{"formula": "trigonal PbBi4Te7", "sg": "P-3m1, no. 164", "xc": "r²SCAN+rVV10", "average Bader charge of Pb [e]": 0.74, "average Bader charge of Bi [e]": 0.78, "average Bader charge of Te [e]": -0.55}
{"formula": "triclinic C7H7Cl2NO2S", "sg": "P-1, no. 2", "xc": "HSE06", "calculated direct band gap [eV]": 4.55, "calculated Eg^SOC [eV]": 4.50}